First-principles data

[HSE12] ordered Ga0.125Al0.875N in Fmm2, point defect v(Al)^0 (site 2 of 4), 48 atoms per supercell: calculated largest eigenvalue gap in the neighborhood of the Fermi level = 3.488 eV, total magnetization of the cell = 1 Bohr magnetons, largest on-site spin moment = 0.522 Bohr magnetons
[hybrid DFT (HSE06)] SnGe5Si8 in Cm, point defect v(Si)^0 (site 5 of 8), 28 atoms per supercell: calculated HOMO-LUMO gap = 0.000 eV
[DFT (r2SCAN)] 4H-ZnS in P63mc, point defect Ru(Zn) (site 2 of 2), sublattice concentration 1/16: calculated largest eigenvalue gap in the neighborhood of the Fermi level = 0.342 eV, calculated HOMO-LUMO gap = 0.000 eV [observed: undoped ZnS (4H, P63mc): band gap = 3.85 eV]
[SevenNet-l3i5 (machine-learned potential)] NbMo2RuN4 in P3m1, point defect v(Nb)^0, 32-atom cell, μi = μi(pure element): formation enthalpy = 1.69 eV
[PET-OMat-S (machine-learned potential)] RuPt12Pd3 in P4/mmm, point defect Ga(Pt) (site 3 of 5), sublattice concentration 1/24: substitutional energy = -1.54 eV
[DFT-PBEsol] Mg4YCu2 in R-3m: bulk modulus B = 56 GPa
[DFT (r2SCAN)] ZrTiMoPd in F-43m, (110) surface plane, 6.8 Å thick layer: specific surface energy = 2.17 J m-2
[PBEsol+DMFT] LaCoC2 in Amm2, point defect Rh(Co), sublattice concentration 1/8: largest long-lived d-shell local moment in the paramagnetic state = 0.186 Bohr magnetons, largest unscreened (instantaneous) d-shell local moment = 1.451 Bohr magnetons
[GAM] TiNbCo5Al in P4/mmm, point defect v(Ti)^0, 32-atom cell, μi = μi(pure element) (remark: doubtful: it includes the strain energy of another functional's geometry): formation enthalpy = 3.35 eV
[DFT (LDA)] Ba3Ta2O7 in I4/mmm, point defect v(O)^0 (site 3 of 3), 24 atoms per supercell: average DOS within approximately ±0.4 eV of the Fermi level = 0.345 states/eV per atom
[DFT-PBEsol] ordered K0.5Li0.5CuCl2 in I222: wavenumber of the lowest-lying optical phonon at the Brillouin zone centre (negative if imaginary) = 40.51 cm⁻¹
[DFT-PBEsol] LiFe3C in Pm-3m: magnetization M = 1.00 Bohr magnetons per atom
[DFT-PBEsol] Al2BAs3, (010)-oriented film, ≈11-Å-thick layer, indices in the ordered crystal's lattice basis: electron affinity = 4.10 eV
[vdW-DF-cx] Ga5AlN3As3 in P31m, (10-10) surface plane, 5.3 Å thick layer (remark: doubtful: it includes the strain energy of another functional's geometry): specific surface energy = 0.45 J m-2
[DFT (r2SCAN)] InAl2As2Sb in P3m1, point defect Sn(As) (site 3 of 4), sublattice concentration 1/12: a = 4.201 Å, lattice parameter c = 21.18 Å, average nearest-neighbor distance at the 4-coordinate dopant site = 2.631 Å, per-atom volume change ΔV/V0 = 1.158 %
[DFT (r2SCAN)] Ta2V3W in R-3m: a = 5.074 Å, lattice parameter c = 12.51 Å